Compound, Method, Largest Pockels coefficient [pm/V], Largest n3r [pm/V], Largest n3r over the permittivity along the field [pm/V]
huntite CaMg3(CO3)4, r2SCAN, 1.82, 8.27, 1.06